Relaxed structures from a DFT study of interstitial O at the threading mixed (a+c) dislocation in GaN (P63mc)

They can include metastable forms and reference structures, such as a clean host or a free molecule. Learned potentials proposed many of the starting structures, and made any amorphous part.

The defect in the dipole's cell (Ga336N336O, charge -2), relaxed in r2SCAN:
673
Lattice="19.2073 -19.3712 2.4399 18.9034 19.3712 -3.2153 0 0 10.3674" pbc="T T T"
N 13.833 11.948 -2.02
N 17.017 11.962 -1.802
N 23.351 12.016 -1.812
N 20.203 11.985 -1.74
N 15.684 14.784 -1.704
Ga 28.012 7.467 -1.642
N 18.821 14.756 -1.615
N 21.966 14.773 -1.626
Ga 13.724 10.094 -1.456
Ga 26.446 10.179 -1.439
N 20.668 17.543 -1.41
N 17.515 17.555 -1.399
Ga 15.307 7.268 -1.337
Ga 24.883 7.462 -1.28
Ga 16.919 10.097 -1.223
Ga 23.297 10.18 -1.21
Ga 15.414 12.909 -1.214
Ga 24.951 12.93 -1.211
Ga 18.547 7.346 -1.128
Ga 21.74 7.408 -1.111
Ga 20.124 10.137 -1.139
Ga 18.616 12.893 -1.085
Ga 21.796 12.919 -1.085
Ga 23.465 4.692 -0.992
Ga 20.315 4.622 -0.926
Ga 17.26 15.679 -0.932
Ga 20.413 15.679 -0.91
Ga 28.907 1.344 -0.673
Ga 22.292 1.889 -0.658
Ga 25.437 2.03 -0.73
Ga 19.115 18.454 -0.688
Ga 35.372 0.954 -0.624
Ga 32.207 1.113 -0.577
Ga 19.134 1.83 -0.631
N 32.532 4.735 -0.569
Ga 27.255 -0.698 -0.378
Ga 24.211 -0.845 -0.348
N 7.083 4.651 -0.262
Ga 34.121 3.747 -0.222
Ga 12.852 0.539 -0.125
N 10.359 4.58 -0.085
Ga 26.226 -3.635 0.035
Ga 9.889 0.848 0.035
Ga 6.743 0.924 0.046
N 29.462 4.798 0.042
N 8.862 7.402 -0.023
Ga 3.583 0.931 0.06
Ga 31.015 3.748 0.115
N 10.529 10.196 0.18
Ga 16.79 -3.797 0.294
Ga 5.445 3.709 0.273
Ga 8.656 3.675 0.349
N 12.121 7.317 0.276
N 27.956 7.483 0.298
Ga 28.043 -6.28 0.388
N 13.733 4.401 0.443
Ga 7.207 6.482 0.478
N 13.743 10.14 0.517
N 26.399 10.2 0.505
N 31.901 -4.668 0.601
Ga 11.93 3.581 0.581
N 15.333 7.268 0.634
N 12.208 -4.766 0.686
N 26.561 4.669 0.676
Ga 10.424 6.42 0.682
Ga 29.579 6.557 0.696
N 24.872 7.431 0.665
N 16.926 10.113 0.741
N 23.275 10.182 0.74
N 24.901 12.962 0.738
Ga 15.398 -6.591 0.787
N 18.559 7.332 0.834
N 21.743 7.39 0.842
N 20.116 10.143 0.817
N 15.395 12.945 0.755
Ga 30.328 -3.599 0.871
N 17.115 4.504 0.935
Ga 12.081 9.203 0.946
N 18.592 12.918 0.874
N 21.762 12.941 0.868
Ga 31.432 -6.473 0.985
N 33.574 -1.739 1.047
N 20.34 4.589 1.033
N 23.489 4.639 0.959
Ga 28.011 9.266 0.961
N 17.174 15.718 1.029
N 20.354 15.713 1.045
Ga 28.167 3.713 1.121
Ga 13.672 6.29 1.064
N 7.556 -7.364 1.188
N 9.237 -4.653 1.236
Ga 13.849 -4.064 1.15
N 30.537 -1.597 1.249
N 28.764 1.848 1.18
N 25.498 1.877 1.238
Ga 26.497 6.518 1.178
Ga 13.725 12.013 1.223
Ga 12.28 -6.584 1.28
N 35.384 0.988 1.333
N 19.157 1.786 1.328
N 22.322 1.844 1.302
Ga 15.291 9.157 1.254
Ga 24.88 9.254 1.279
N 19.058 18.495 1.266
Ga 10.689 -9.237 1.412
Ga 33.349 -3.635 1.431
N 32.202 1.118 1.372
N 16.002 1.648 1.352
Ga 16.953 6.395 1.425
Ga 18.52 9.197 1.428
Ga 21.72 9.234 1.438
Ga 16.958 11.973 1.416
Ga 23.352 12.001 1.422
N 6.182 -4.591 1.481
N 11.21 -1.977 1.549
Ga 20.185 6.455 1.539
Ga 23.361 6.492 1.464
Ga 20.176 11.981 1.488
Ga 15.498 14.782 1.529
N 24.242 -0.914 1.613
N 27.404 -0.892 1.582
Ga 15.576 3.521 1.584
Ga 25.114 3.74 1.599
Ga 18.74 14.745 1.613
Ga 21.928 14.755 1.606
Ga 9.172 -6.497 1.733
N 8.072 -1.837 1.676
N 14.766 -1.355 1.697
N 17.896 -1.051 1.714
N 21.072 -0.956 1.652
Ga 18.796 3.656 1.739
Ga 21.982 3.708 1.74
N 34.105 3.791 1.713
Ga 10.841 -3.817 1.821
N 4.919 -1.817 1.764
Ga 35.174 -0.893 1.777
N 12.832 0.574 1.805
Ga 17.441 17.531 1.824
Ga 20.619 17.521 1.818
N 23.018 -3.7 1.946
Ga 32.076 -0.755 1.912
N 19.861 -3.746 2.008
N 26.242 -3.683 2.014
N 9.901 0.893 1.987
N 3.609 0.955 2.015
N 6.767 0.953 2.001
Ga 23.973 0.966 2.021
Ga 27.176 1.022 1.973
N 23.07 -14.717 2.127
Ga 7.784 -3.698 2.117
Ga 17.663 0.836 2.098
Ga 20.803 0.92 2.065
Ga 30.539 1.877 2.122
Ga 33.839 1.924 2.087
N 30.989 3.768 2.135
N 19.896 -14.721 2.173
N 21.615 -6.483 2.183
N 24.813 -6.456 2.189
N 16.764 -3.881 2.231
Ga 14.654 0.584 2.248
N 5.471 3.734 2.232
N 16.765 -14.681 2.322
N 21.622 -11.977 2.261
N 24.823 -11.963 2.269
N 20.082 -9.249 2.338
N 23.263 -9.219 2.268
N 18.464 -6.542 2.346
Ga 4.659 -3.678 2.255
N 8.685 3.712 2.312
N 18.456 -11.979 2.388
N 26.481 -9.206 2.358
N 28.054 -6.463 2.366
Ga 19.552 -1.878 2.429
Ga 22.717 -1.825 2.374
Ga 25.878 -1.797 2.366
Ga 29.009 -1.792 2.381
Ga 12.888 -1.403 2.397
Ga 9.717 -0.995 2.379
N 7.231 6.504 2.44
Ga 19.629 -18.448 2.532
Ga 16.392 -2.034 2.52
Ga 3.37 -0.911 2.501
Ga 6.537 -0.918 2.453
N 11.955 3.606 2.537
N 16.921 -9.269 2.567
N 29.611 -3.807 2.584
Ga 32.588 4.637 2.611
N 10.459 6.443 2.649
N 29.517 6.564 2.634
Ga 21.473 -15.675 2.721
N 15.301 -11.963 2.657
N 15.334 -6.563 2.726
Ga 21.485 -4.614 2.683
Ga 24.66 -4.574 2.681
Ga 11.567 1.707 2.722
Ga 8.391 1.83 2.734
Ga 2.054 1.856 2.738
Ga 5.221 1.865 2.72
Ga 18.323 -15.679 2.808
Ga 18.382 -4.686 2.837
Ga 20.048 -12.918 2.916
Ga 23.216 -12.898 2.857
Ga 21.69 -10.147 2.929
Ga 24.868 -10.118 2.933
N 13.775 -9.246 2.932
Ga 20.083 -7.409 2.932
Ga 23.236 -7.359 2.851
Ga 26.434 -7.334 2.939
N 31.379 -6.399 2.933
Ga 27.886 -4.595 2.856
N 12.112 9.21 2.92
N 27.961 9.261 2.902
N 13.726 -3.777 2.967
Ga 7.099 4.632 2.96
N 13.727 6.305 3.041
Ga 16.905 -12.906 3.104
N 12.175 -11.903 3.055
Ga 18.537 -10.172 3.077
Ga 28.081 -10.104 3.09
N 28.032 3.703 3.119
Ga 10.358 4.545 3.127
N 26.421 6.509 3.118
Ga 16.959 -7.453 3.193
N 12.214 -6.525 3.22
Ga 29.599 4.752 3.216
Ga 8.848 7.405 3.195
N 15.314 9.171 3.223
N 24.845 9.252 3.224
N 13.731 12.067 3.191
Ga 29.67 -7.287 3.264
Ga 15.315 -4.726 3.295
Ga 13.766 -12.875 3.439
Ga 15.389 -10.175 3.369
N 10.629 -9.202 3.353
N 33.16 -3.565 3.364
N 16.972 6.382 3.389
N 23.315 6.469 3.412
N 18.53 9.199 3.387
N 21.709 9.229 3.389
Ga 10.488 10.232 3.4
N 16.976 11.994 3.382
N 20.187 11.992 3.444
N 23.348 12.01 3.371
N 15.526 3.525 3.527
N 25.009 3.697 3.532
N 20.167 6.436 3.494
Ga 12.074 7.314 3.485
Ga 28.018 7.454 3.54
N 15.502 14.84 3.489
Ga 13.834 -7.458 3.611
Ga 31.383 -4.491 3.589
N 18.76 14.769 3.571
N 21.946 14.773 3.558
N 9.108 -6.453 3.676
N 35.106 -0.835 3.735
N 18.748 3.626 3.696
N 21.915 3.668 3.69
Ga 13.762 4.428 3.674
Ga 13.685 10.164 3.722
Ga 26.449 10.172 3.742
Ga 12.25 -10.132 3.764
N 10.741 -3.733 3.757
N 32.046 -0.6 3.846
Ga 15.296 7.292 3.843
N 20.648 17.543 3.773
N 17.466 17.567 3.78
Ga 12.352 -4.73 3.933
N 27.048 1.03 3.899
Ga 26.586 4.725 3.876
Ga 24.901 7.437 3.898
N 17.607 0.794 4.047
N 20.732 0.87 4.017
N 23.877 0.916 3.973
N 30.35 1.469 3.963
N 33.858 2.059 4.031
Ga 16.904 10.118 3.958
Ga 20.121 10.14 4.043
Ga 23.302 10.17 3.971
Ga 15.363 12.947 3.974
Ga 24.949 12.926 3.972
Ga 10.709 -7.422 4.065
N 7.713 -3.648 4.063
Ga 17.074 4.558 4.147
Ga 18.544 7.354 4.054
Ga 21.748 7.401 4.07
Ga 18.595 12.902 4.1
Ga 21.791 12.916 4.098
N 4.598 -3.638 4.206
N 14.613 0.555 4.181
Ga 23.483 4.67 4.189
Ga 17.177 15.696 4.241
N 22.635 -1.879 4.325
N 25.783 -1.823 4.311
Ga 33.447 -1.757 4.29
N 28.905 -1.629 4.281
N 12.83 -1.327 4.333
N 9.656 -0.943 4.339
Ga 28.575 2.122 4.332
Ga 20.318 4.622 4.256
Ga 20.385 15.679 4.271
Ga 7.582 -7.381 4.428
N 19.487 -1.934 4.382
N 6.476 -0.871 4.409
Ga 25.422 1.962 4.441
N 19.651 -18.42 4.488
Ga 9.263 -4.688 4.479
N 16.383 -2.113 4.469
N 3.313 -0.87 4.455
Ga 22.283 1.883 4.53
Ga 19.093 18.454 4.492
N 21.419 -4.66 4.633
N 24.597 -4.609 4.632
Ga 35.354 0.96 4.557
Ga 32.256 1.22 4.608
Ga 15.98 1.722 4.574
Ga 19.129 1.831 4.552
N 32.544 4.774 4.573
N 21.491 -15.652 4.675
Ga 6.169 -4.614 4.717
Ga 30.273 -0.407 4.686
N 11.503 1.788 4.679
N 2.01 1.896 4.691
N 5.179 1.905 4.675
N 8.352 1.878 4.691
N 18.33 -15.651 4.758
N 23.229 -12.88 4.812
N 23.213 -7.378 4.807
N 18.302 -4.744 4.781
N 27.818 -4.551 4.788
Ga 11.155 -2.07 4.782
Ga 24.184 -0.862 4.849
Ga 27.259 -0.704 4.815
N 20.046 -12.902 4.866
N 21.679 -10.146 4.881
N 24.88 -10.109 4.893
N 20.039 -7.431 4.88
N 26.445 -7.325 4.91
Ga 8.037 -1.875 4.902
Ga 14.738 -1.276 4.935
Ga 17.875 -0.99 4.936
Ga 21.04 -0.915 4.879
N 7.084 4.659 4.923
N 16.887 -12.889 5.048
N 18.508 -10.173 5.023
Ga 4.882 -1.843 4.993
Ga 34.122 3.772 4.967
N 28.11 -10.093 5.059
N 16.896 -7.48 5.136
Ga 12.85 0.54 5.059
N 10.357 4.587 5.099
Ga 18.099 -17.515 5.236
N 29.71 -7.26 5.241
N 15.201 -4.816 5.23
Ga 19.846 -3.706 5.241
Ga 22.982 -3.663 5.173
Ga 26.155 -3.604 5.241
Ga 9.887 0.849 5.218
Ga 3.579 0.931 5.243
Ga 6.74 0.924 5.23
N 29.444 4.886 5.157
N 8.866 7.424 5.164
N 15.347 -10.176 5.311
Ga 19.935 -14.756 5.407
Ga 23.101 -14.739 5.357
N 13.732 -12.866 5.38
Ga 21.616 -6.455 5.416
Ga 24.796 -6.407 5.422
Ga 29.283 -3.379 5.393
N 10.542 10.252 5.374
Ga 21.648 -11.985 5.493
Ga 24.834 -11.959 5.496
Ga 23.27 -9.202 5.498
N 31.311 -4.356 5.532
Ga 16.787 -3.799 5.478
Ga 5.446 3.712 5.457
Ga 8.655 3.678 5.533
N 12.119 7.332 5.459
N 27.934 7.519 5.479
Ga 16.808 -14.742 5.557
Ga 18.499 -12.003 5.623
Ga 20.107 -9.242 5.573
Ga 26.473 -9.161 5.585
N 13.765 -7.482 5.551
Ga 18.488 -6.515 5.585
Ga 28.015 -6.325 5.634
Ga 31.083 4.179 5.572
N 13.728 4.407 5.624
N 12.196 -10.136 5.704
Ga 7.212 6.494 5.663
N 13.74 10.161 5.69
N 26.39 10.215 5.686
Ga 16.968 -9.284 5.805
Ga 11.928 3.584 5.764
N 26.481 4.772 5.793
N 15.327 7.276 5.814
N 24.845 7.466 5.84
Ga 15.361 -12.005 5.885
N 12.205 -4.77 5.87
Ga 10.424 6.43 5.865
Ga 29.56 6.64 5.901
N 16.927 10.114 5.921
N 23.265 10.195 5.92
N 15.423 12.95 5.94
N 24.9 12.968 5.92
N 10.645 -7.43 6.004
Ga 15.395 -6.596 5.971
N 18.553 7.335 6.015
N 21.729 7.401 6.021
N 20.112 10.146 5.998
Ga 31.289 -6.237 6.085
N 17.109 4.507 6.116
N 23.458 4.671 6.134
Ga 12.082 9.22 6.13
N 18.6 12.918 6.058
N 21.763 12.945 6.05
Ga 13.834 -9.283 6.173
N 33.454 -1.667 6.247
N 20.329 4.596 6.214
Ga 13.67 6.295 6.246
Ga 28.003 9.297 6.15
N 17.227 15.728 6.197
N 20.372 15.716 6.224
Ga 12.246 -11.949 6.294
Ga 13.847 -4.069 6.333
N 28.653 2.125 6.259
N 7.555 -7.371 6.371
N 9.234 -4.657 6.419
N 25.436 1.978 6.388
Ga 28.095 3.947 6.368
Ga 26.461 6.574 6.374
Ga 15.291 9.161 6.431
Ga 13.747 12.023 6.378
N 19.08 18.499 6.446
Ga 12.277 -6.588 6.463
Ga 33.076 -3.558 6.536
N 35.393 1.013 6.513
N 32.319 1.366 6.529
N 15.997 1.649 6.535
N 19.148 1.79 6.51
N 22.301 1.862 6.485
Ga 24.868 9.277 6.464
Ga 10.687 -9.244 6.593
N 30.274 -0.255 6.575
Ga 16.949 6.397 6.606
Ga 23.345 6.515 6.646
Ga 18.519 9.197 6.61
Ga 21.715 9.241 6.621
Ga 16.974 11.965 6.602
Ga 23.351 12.008 6.606
N 6.174 -4.594 6.664
N 11.208 -1.98 6.732
N 27.18 -0.585 6.711
Ga 20.178 6.459 6.721
Ga 20.181 11.98 6.671
Ga 15.592 14.781 6.695
N 21.047 -0.948 6.834
N 24.177 -0.87 6.797
Ga 15.575 3.522 6.768
Ga 25.087 3.814 6.78
Ga 18.772 14.743 6.793
Ga 21.939 14.757 6.788
Ga 9.171 -6.5 6.916
N 4.911 -1.82 6.948
N 8.068 -1.839 6.859
N 14.763 -1.355 6.88
N 17.887 -1.049 6.897
Ga 18.79 3.659 6.921
Ga 21.969 3.721 6.923
N 34.129 3.866 6.906
Ga 10.838 -3.82 7.004
Ga 35.133 -0.868 6.953
N 12.829 0.571 6.988
Ga 17.48 17.53 7.008
Ga 20.634 17.521 7.001
N 22.977 -3.687 7.125
Ga 32.061 -0.529 7.051
N 18.06 -17.463 7.188
N 19.846 -3.743 7.191
N 26.12 -3.591 7.172
N 29.01 -3.072 7.168
N 9.899 0.89 7.17
Ga 20.793 0.927 7.248
N 3.608 0.953 7.198
N 6.765 0.951 7.184
Ga 23.962 1.006 7.202
Ga 27.13 1.276 7.182
Ga 30.487 1.873 7.234
N 23.071 -14.712 7.312
Ga 7.78 -3.7 7.3
Ga 17.658 0.838 7.282
Ga 33.904 2.013 7.315
N 19.894 -14.72 7.357
N 21.626 -11.973 7.445
N 21.616 -6.48 7.369
N 24.819 -6.425 7.38
N 16.759 -3.88 7.414
Ga 4.649 -3.68 7.438
Ga 28.873 -1.232 7.389
Ga 14.651 0.583 7.431
N 5.472 3.733 7.415
N 30.985 3.897 7.377
N 16.764 -14.674 7.501
N 24.831 -11.946 7.455
N 20.086 -9.247 7.521
N 23.27 -9.21 7.452
N 26.5 -9.151 7.547
N 18.466 -6.54 7.529
Ga 25.845 -1.708 7.517
N 8.684 3.709 7.495
N 18.462 -11.975 7.569
N 28.102 -6.298 7.589
Ga 19.54 -1.876 7.613
Ga 22.69 -1.813 7.556
Ga 12.888 -1.407 7.581
Ga 9.716 -0.997 7.562
Ga 6.533 -0.92 7.636
N 7.234 6.503 7.623
Ga 19.62 -18.448 7.716
N 16.927 -9.263 7.749
Ga 16.387 -2.033 7.703
Ga 3.36 -0.913 7.683
N 11.955 3.602 7.72
N 15.319 -11.944 7.83
N 10.459 6.437 7.831
N 29.518 6.596 7.832
Ga 21.472 -15.673 7.904
N 15.336 -6.56 7.91
Ga 21.468 -4.61 7.868
Ga 24.632 -4.535 7.869
Ga 11.565 1.704 7.904
Ga 8.39 1.828 7.917
Ga 2.056 1.855 7.921
Ga 5.221 1.863 7.903
Ga 32.625 4.683 7.872
Ga 18.32 -15.677 7.99
Ga 23.223 -12.89 8.04
Ga 23.247 -7.348 8.035
Ga 18.376 -4.685 8.021
Ga 20.052 -12.915 8.099
Ga 21.697 -10.142 8.113
Ga 24.886 -10.09 8.116
N 13.78 -9.238 8.114
Ga 20.086 -7.408 8.115
Ga 26.478 -7.249 8.131
N 31.425 -6.247 8.091
Ga 27.945 -4.309 8.066
N 13.724 -3.775 8.148
Ga 7.1 4.63 8.142
N 12.124 9.193 8.103
N 27.958 9.278 8.089
N 12.181 -11.882 8.237
N 27.945 3.887 8.221
N 13.73 6.294 8.224
Ga 16.915 -12.898 8.286
Ga 18.542 -10.169 8.26
Ga 28.092 -10.07 8.274
Ga 10.358 4.541 8.31
N 26.389 6.563 8.314
Ga 16.962 -7.448 8.376
Ga 29.714 -7.196 8.444
N 12.215 -6.521 8.403
Ga 8.85 7.401 8.376
N 15.344 9.129 8.401
N 24.836 9.274 8.409
N 10.628 -9.192 8.535
Ga 15.313 -4.723 8.479
N 33.292 -3.545 8.511
Ga 29.535 4.761 8.464
Ga 13.8 -12.812 8.624
Ga 15.399 -10.157 8.553
N 16.98 6.368 8.572
N 23.301 6.488 8.596
N 18.541 9.186 8.57
N 21.709 9.233 8.573
Ga 10.494 10.221 8.572
N 15.528 3.521 8.713
N 24.988 3.756 8.725
N 20.167 6.433 8.678
Ga 12.076 7.301 8.668
Ga 13.837 -7.451 8.795
N 9.108 -6.449 8.859
N 10.741 -3.731 8.94
N 35.163 -0.826 8.904
N 18.749 3.622 8.88
N 21.908 3.675 8.876
Ga 13.763 4.42 8.858
Ga 12.254 -10.109 8.951
Ga 31.707 -4.505 9.02
N 32.114 -0.636 8.98
Ga 12.353 -4.727 9.116
N 27.029 1.176 9.132
Ga 26.575 4.765 9.088
Ga 10.71 -7.413 9.25
N 7.715 -3.646 9.245
N 28.963 -0.571 9.203
N 17.611 0.794 9.232
N 20.739 0.874 9.202
N 23.899 0.949 9.161
N 33.852 2.014 9.264
N 30.629 2.077 9.302
Ga 17.078 4.551 9.333
N 4.604 -3.636 9.388
O 30.398 -3.235 9.394
N 14.614 0.554 9.364
N 22.654 -1.863 9.514
N 25.818 -1.811 9.489
Ga 33.549 -1.764 9.45
N 12.832 -1.328 9.517
N 9.658 -0.944 9.522
Ga 7.58 -7.371 9.613
N 19.495 -1.93 9.568
N 3.322 -0.869 9.637
N 6.48 -0.871 9.591
N 19.653 -18.421 9.67
Ga 9.265 -4.685 9.664
N 16.387 -2.111 9.654
Ga 30.517 -1.384 9.721
N 21.426 -4.65 9.82
N 24.605 -4.591 9.83
Ga 15.983 1.719 9.759
N 21.494 -15.652 9.858
N 18.337 -15.643 9.941
Ga 6.172 -4.61 9.901
N 11.505 1.786 9.862
N 2.015 1.896 9.874
N 5.182 1.903 9.858
N 8.354 1.876 9.874
N 20.051 -12.898 10.05
N 23.232 -12.88 9.994
N 23.221 -7.373 9.99
N 18.305 -4.739 9.965
N 27.851 -4.509 9.985
Ga 11.157 -2.07 9.966
N 21.683 -10.143 10.064
N 24.885 -10.108 10.074
N 20.045 -7.425 10.063
N 26.462 -7.326 10.088
Ga 8.04 -1.874 10.086
Ga 14.74 -1.276 10.119
Ga 17.88 -0.989 10.12
Ga 21.051 -0.91 10.062
N 16.9 -12.861 10.229
N 18.515 -10.162 10.205
N 28.118 -10.094 10.24
Ga 4.888 -1.842 10.176
N 16.9 -7.473 10.319
Ga 18.112 -17.509 10.419
N 29.776 -7.256 10.421
N 15.202 -4.811 10.414
Ga 19.851 -3.703 10.425
Ga 22.995 -3.654 10.356
Ga 23.102 -14.739 10.539
N 15.353 -10.162 10.494
Ga 19.942 -14.752 10.59
N 13.746 -12.834 10.563
Ga 21.624 -6.449 10.597
Ga 24.811 -6.403 10.593
Ga 16.835 -14.707 10.746
Ga 21.653 -11.982 10.677
Ga 24.836 -11.959 10.677
Ga 23.276 -9.199 10.679
N 13.768 -7.475 10.734
Ga 18.51 -11.99 10.809
Ga 20.114 -9.236 10.757
Ga 26.479 -9.16 10.761
Ga 18.493 -6.511 10.769
N 12.2 -10.12 10.888
Ga 16.975 -9.275 10.991
Ga 15.374 -11.985 11.082
N 10.647 -7.424 11.189
Ga 13.838 -9.274 11.359
Ga 12.249 -11.935 11.483
N 18.071 -17.462 12.372
